First-principles data

hexagonal SnTi6Zn (space group P-6m2) | r2SCAN | bulk modulus B 109 GPa
tetragonal As4Si3 (space group I-42m) | r2SCAN+rVV10 | elastic shear modulus 45 GPa | modulus of elasticity in tension 109 GPa